Calculated properties

According to DFT-r2SCAN, SrMg₄Ir intermetallic [Pmma] has a field gradient Vzz (Ir) of -9.10 ×10²¹ V/m² and a field gradient's asymmetry (Ir) of 0.35.
According to DFT-r2SCAN, Ni4IrSn [C2/m] has a field gradient Vzz (Ir) of 2.96 ×10²¹ V/m², a field gradient's asymmetry (Ir) of 0.74, a quadrupole coupling size (Ir) of 58.3 MHz and a highest NQR line (Ir) of 31.7 MHz.